Calculated properties

Crystal, Case, Method, Remark, ⁷³Ge NQCC (eQV_zz/h) [MHz], EFG asymmetry parameter η, Integrated spin magnetization in the atom's Voronoi volume [electrons]
hexagonal germanium oxide, "Y at the Ge position (Y_Ge), charge 0, spin 1/2, about C1 symmetry, nucleus: Ge with 4 O at 1.73 to 1.74 Å, 4.43 Å from the atom with the most spin", HSE06, "a lower, rearranged state exists", 8.03, 0.77, 0.000